Computed values

formula, space group, case, method, remark, result
"CH3 on the Si-terminated TiSi2(111) slab (Strukturbericht C54, initial Br adatom density 8.8 per nm²)", -, cell cross-section 1.36 nm^2, r2SCAN+rVV10//rev-vdW-DF2, the same calculation in rev-vdW-DF2 missed its lab check on clean surfaces; the surface itself rearranges; the layer rearranges into a lower form than its reference; the search may have missed a lower arrangement of the layer; may include a further rebuilding of the surface; the layer is metastable, adsorption energy E_ads (negative = bound) -2.16 eV; coverage-induced change in adsorption energy from the clean surface (positive if weaker) -0.08 eV
AlNTi2, P6_3/mmc, Ag diffusing interstitially, r²SCAN, -, μ(Ag) at the transition state 0 Bohr magnetons; relaxation volume at the saddle point 15.7 Å³; minimum Ag-Al distance at the transition state 2.27 Å; minimum Ag-Ti distance at the transition state 2.58 Å
beta-Ga2O3, C2/m, "vacancy–Ca defect pair (V_O–Ca_Ga), with the O site 3-coordinated by Ga (⟨d⟩ = 1.91 Å) and the Ga site 6-coordinated by O (⟨d⟩ = 2.00 Å), net spin moment 0 μ_B at q = +1, 1 μ_B at q = 0", HSE06, one charge is never the lowest (negative U); the host also self-traps holes; such energies were too low in their lab check, vertical emission energy for radiative hole capture at charge state 0 1.45 eV
"4H-SiC(0001), with one OH on each top Si atom", -, "ordered monolayer of the aminosilane C10H12F5NSi (O-H* + R-SiMe2(NMe2) → O-SiMe2R* + HNMe2, R = pentafluorophenyl), 3.05 molecules per nm², 2 per cell", rev-vdW-DF2, not checked against measurements; on the hexagonally stacked one of this polytype's two terraces, reaction energy per molecule relative to the uncoated surface and gas-phase molecules (negative = favorable) 0.43 eV; SAM formation energy per area vs the unfunctionalized surface and gas-phase precursor (favorable when negative) 1.3 eV/nm²
amorphous Pd80Si20 with one Pd atom replaced by In, -, site average, r²SCAN, not checked against measurements; a learned potential made the glass, substitutional energy with respect to bulk indium and bulk palladium -0.19 eV
Ge dangling bond bonded to two Si atoms and one Ge atom near the interface between SiO2 and fully relaxed Si0.5Ge0.5(001), -, "1.4 Å into the Si0.5Ge0.5 from interface 1, total charge 0, reaction: Ge-Cl + H2O → Ge-OH + HCl", HISS, "one path at one site in one model; the climb out of an intermediate well exceeds this barrier; more than one step, with one saddle converged; not checked against measurements", energy of the transition state relative to the final state 0.07 eV
monoclinic O2Zr, P2_1/c, "As substitutional on O (As_O), at the O site with 3 Zr neighbors (average distance 2.09 Å), spin moment 0 μB in the +7 charge state and 1 μB in the +6 charge state", HISS, it has rearranged away from the named sites; one charge is never the lowest (negative U); an unsure charge correction; such values missed their lab check, "Franck–Condon shift dFC in charge state +7, from the geometry of charge state +6 2.53 eV; Franck–Condon shift dFC in charge state +6, from the geometry of charge state +7 2.16 eV"
second intermediate in the aqueous cleavage of the Si-O bond of Si(CH3)(OH)2-OSi(OH)3 (a cluster model of a low-k organosilicate) by H2F3⁻, -, "3 further explicit waters, etchant at 1 mol/L, associative path; at this point: adduct", ωB97M-V/SMD//B3LYP-D4, -, Si–O(leaving group) Wiberg bond index 0.33; IAO-derived charge of the silicon center 1.84 e; IAO charge on the leaving O -0.89 e; WBI of the newly formed Si–F bond 0.51
Al8SbAs7, F-43m, "Ir on Al's site, an ordered alloy, on the 16e site with 3 As + 1 Sb neighbours at a mean 2.49 Å", HSE06, -, emission linewidth at room temperature for electron capture by the +1 charge state 0.26 eV
decomposition of Al(C2H5)3* to Al(C2H5)2* + C2H5* on acac-covered Al/Ni-terminated NiAl(110) at 2.4 acac/nm², -, "1.64 nm² cell, acac: acetylacetonate", optB88-vdW//rev-vdW-DF2, the same calculation in rev-vdW-DF2 missed its lab check on clean surfaces' barriers, "forward barrier Ea,fwd, referenced to the adsorbed reactant 0.78 eV; transition-state level on the energy profile, with the gas-phase reactant as zero 0.03 eV"
gas-phase dissociation BCl2(hmds) → BCl(hmds) + Cl, -, hmds: bis(trimethylsilyl)amido, r2SCAN-D4//ωB97X-D3(BJ), not checked against measurements, BDE at 0 K 4.79 eV
aqueous cleavage of the Si-O bond of Si(NH2)(OH)2-OSiH3 (a cluster model of silicon oxynitride) by HO2⁻ (keeping its O-O bond), -, "with 3 extra explicit water molecules and 1 M etchant, via an associative route", LC-ωPBE-D3(BJ)/SMD//B3LYP-D4, this method missed its lab check; the change with temperature is unreliable, base-10 logarithm of the per-bond Eyring rate in s⁻¹ at 80 °C and an etchant concentration of 1 mol L⁻¹ 4.5
GaP, -, "N–Mg defect pair (N_P–Mg_Ga), charge -1, atom: N with 3 Ga at 2.00 Å and 1 Mg at 2.11 Å, part of the defect", r2SCAN ΔSCF, such values missed their lab check; one k-point can split like atoms by about 0.3 eV, N 1s XPS chemical shift vs. N on the P site (q = 0) -0.76 eV; initial-state contribution to the N 1s core-level shift relative to substitutional N on the P site in charge state 0 -0.95 eV; core-hole screening contribution to the N 1s binding-energy shift with respect to substitutional N_P with charge 0 0.19 eV
interstitial B at the coincidence interface of B20 CoSi(001) with N-terminated TiN(111), -, "one solute atom per 1.15 nm², matched at 6:15 surface cells, rotated by 0°, TiN strained by 1.5% and -2.4%", r²SCAN, "not checked against measurements; an idealized interface, with no sites tried inside the TiN; r2SCAN probably overstates its magnetism; may not be fully relaxed; the host has moments that may be an artifact; the interface was relaxed in a higher electronic state", "bulk-to-free-surface segregation energy of an interstitial solute, bulk CoSi to TiN fracture surface (negative ⇒ segregation favoured) -4.72 eV"
"Zn2SnO4 (P4122):H_O 3.12%, 1.5×10²¹ cm⁻³", -, "neutral periodic dopants (3 Zn, 1 Sn neighbours), undoped r2SCAN lattice, 1 site symmetry, no spin-orbit", TASK on r2SCAN geometries, the same calculation in HSE06 missed its lab check, optical band gap widening of the undoped host with the same number of electrons in the rigid-band model 1.284 eV; optical effective mass of the undoped host in the rigid-band approximation at the same electron concentration 0.487 m_0; unscreened plasmon energy of the undoped host at matched electron density in the rigid-band approximation (RBA) 2.09 eV
In2O3 in the Ia-3 structure with 1.56% substitution of In by Ta (4.8×10²⁰ cm⁻³), -, "charge-neutral periodic doping, site bonded to 6 oxygen atoms, cell fixed to the undoped r2SCAN lattice, dopant site symmetry 2, no spin-orbit interaction", LAK on r2SCAN geometries, "the same calculation in HSE06 missed its lab check; another form is close in energy, and other methods may prefer it", "calculated shift in band-gap energy when the undoped host is given as many electrons, balanced by a uniform positive background charge -0.005 eV; optical gap widening in a charged cell of the undoped host with as many extra electrons and a uniform positive background 1.180 eV; m*e,opt of the undoped host at matched carrier density with jellium compensation 0.392 m_0; bare plasma frequency ωp of the dopant-free host with equally many electrons in jellium 1.83 eV"
clean iridium (111) surface, -, "ordered monolayer of the alkyne C10H18 (R-C≡CH → RCC* + ½ H2, R = octyl), 3.93 molecules per square nanometre, with 1 in the computational cell", r2SCAN+rVV10 on rev-vdW-DF2 geometries, not checked against measurements; a thicker slab probably binds a little more strongly, reaction energy per molecule relative to the uncoated surface and gas-phase molecules (negative = favorable) -2.59 eV
"Ge(100)-(2×1), with one H on each dimer atom", -, "reacted atomic O (turned into OH (with H from the slab, on Ge)), coverage 0.78 per nm²", r2SCAN on r2SCAN+rVV10 geometries, other products may be lower, ΔE_vac (adsorbate-covered minus adsorbate-free surface) 0.02 eV
a-InGaZnO4 (cooling rate 3 K/ps), -, "O atom (bonded to 2 In and 2 Zn; 3.24 Å from the defect) at interstitial H (charge -1; as a hydroxyl; nearest metals Ga at 2.3 Å, Zn at 2.4 Å, Zn at 2.5 Å, Zn at 2.6 Å and In at 2.6 Å)", HSE06 on r2SCAN geometries, "such values missed their lab check; a learned potential made the glass; it may ionize in a larger cell; metals trap two of the electrons, and in HSE06 such forms are almost never as stable as charge +1", ¹⁷O quadrupolar coupling constant C_Q 2.36 MHz
transition state of the gas-phase ligand metathesis of SiCl3CH2CH3 with Zn(C2H5)2 yielding SiCl2(CH2CH3)2 and Zn(C2H5)Cl, -, S = 0 pathway, ωB97X-D3(BJ), -, forming Zn–Cl bond length 2.58 Å; BO_Mayer(Zn–Cl) of the forming bond 0.29
TiN(100) surface with one Ti atom 2.2 Å below it replaced by Ta, -, -, RPBE on rescaled rev-vdW-DF2 geometries, "the same calculation in rev-vdW-DF2 missed its lab check on pure metals; reference state: run without spin, though it may be magnetic", segregation energy relative to the equivalent site 4.2 Å below the surface (negative if this site is favored) 0.08 eV
reaction 3 Al(C2H5)3(g) + 2 Ni(CO)4(g) → Ni2Al3(s) + 9 C2H4(g) + 8 CO(g) + 9/2 H2(g), -, -, optB88-vdW//rev-vdW-DF2, "this method missed its lab check, putting depositions too far uphill", electronic contribution to the reaction energy 10.52 eV; reaction free energy at 200 °C with each gas at 1 bar -1.33 eV; reaction free energy at 300 °C with each gas at 1 bar -3.45 eV; reaction free energy at 400 °C with each gas at 1 bar -5.56 eV
a single Au adatom at a B step (with a triangular microfacet) of Ti(0001), -, -, transition-state theory on PBEsol, "the same calculation in r2SCAN+rVV10 missed its lab check on barriers; the prefactor is assumed, and may be tenfold off", per-path rate constant for interlayer exchange down the step at 25 °C 5.5e+07 s⁻¹; per-path rate constant for interlayer exchange down the step at 100 °C 4.3e+08 s⁻¹; per-path rate constant for interlayer exchange down the step at 250 °C 4.5e+09 s⁻¹; per-path rate constant for interlayer exchange down the step at 400 °C 1.6e+10 s⁻¹
the reaction Si3H8* → SiH3SiHSiH3* + H* on Si-terminated tetragonal MoSi2(112) precovered with 6.5 Br per nm², -, 1.24 nm² cell, rev-vdW-DF2, "not checked against measurements; the surface itself rearranges; the layer rearranges into a higher form than its reference, and a lower one may exist; the layer has a lower arrangement that the search missed", ΔEr (each adsorbed species calculated separately) -0.02 eV
gallium vacancy near the interface of HfO2 with the (0001) surface of GaN, -, "3.5-Å depth in GaN relative to interface 1, (0001) (Ga-polar) GaN face adjoining HfO2, bonded to 4 N atoms", HSE06, one site in one model; the defect moves or rebonds away from this site, "net spin magnetic moment in charge state +2 1 Bohr magnetons; shortest N-N distance across the vacancy in charge state +2 1.44 Å; Hirshfeld spin moment of the N atom carrying the most spin, charge state +2 0.59 Bohr magnetons"
OZn, -, "Pb substitutional on Zn (Pb_Zn), minimum-energy configuration at every charge state", DD-r2SCAN, not checked against measurements, "P_min (q = +2, EF at VBM), lowest principal value of the elastic dipole tensor Pij (P > 0 for expansion) 11.5 eV; P2 (principal elastic dipole components ordered P1 ≤ P2 ≤ P3, positive = expansive), q = +2, EF = E_VBM 16.0 eV; maximum eigenvalue of the elastic dipole tensor Pij for q = +2 and EF = E_VBM (positive = expansive) 16.0 eV"
amorphous In-Ga-Zn-O (In:Ga:Zn = 5:1:3), -, "In atom (neighbours O at 2.02, 2.09, 2.24 and 2.28 Å; nearest metal Zn at 3.17 Å; 1.91 Å from the defect) at an O vacancy with one H 2.3 Å away (charge 0; as H on metal; the missing O was bonded to 3 In and 1 Zn; the metals nearest to the vacant site are In at 1.9 Å, In at 2.0 Å, In at 2.7 Å, Zn at 2.7 Å and In at 3.4 Å)", r²SCAN, a learned potential made the glass; the structure isn't a minimum in HSE06; this form is never the stable one in HSE06, s-orbital spin population in the atom's PAW sphere 0.041 electrons; p-orbital spin population in the atom's PAW sphere 0.050 electrons; d contribution to the atomic spin moment inside the PAW sphere 0.015 electrons
an O vacancy in amorphous In-W oxide (In:W = 5:1), -, "mean over sites, Fermi level at the conduction band minimum, against ½O2", DD-PBE0, "a learned potential made the glass; not checked against measurements; single trapped electrons weren't searched, and may be lower in hybrids", formation energy at charge +2 4.06 eV
solid Gd(hmds)(C5Me5)2, -, "P-3 molecular solid, 6 f.u. in each primitive cell, hypothetical packing borrowed from the analogous lanthanum compound", rev-vdW-DF2, -, crystal density 1.423 g/cm³; lattice constant a 17.430 Å; lattice constant c 15.647 Å
COOH_ad on the rhodium (211) facet already bearing Cp ligands at a surface density of 1.7 nm⁻², -, cell cross-section 1.78 nm^2, rev-vdW-DF2, the search may have missed a lower arrangement of the layer, adsorbate net charge from Bader charge analysis -0.34 e; Δφ on adsorption 0.16 eV; highest harmonic vibrational frequency of the adsorbate 3510 cm⁻¹
elementary step Ta(CH3)3Cl2* → Ta(CH3)3Cl* + Cl* on the Si-terminated (10-12) surface of TaSi2 at a preadsorbed Si coverage of 11.8 nm⁻², -, cell cross-section 1.53 nm^2, RPBE//rev-vdW-DF2, "no saddle, as the path falls straight to the products; the reactant is unbound in this method, so this means little; the top lies below the separated reactants or products", peak energy of the proposed reaction pathway with respect to the adsorbed reactant -0.16 eV
the gas-phase ligand exchange ZrCl4 + Al(N(CH3)2)3 → Zr(N(CH3)2)Cl3 + Al(N(CH3)2)2Cl, -, -, r2SCAN-D4//ωB97X-D3(BJ), not checked against measurements, reaction enthalpy ΔHr (298 K) -22.8 kJ/mol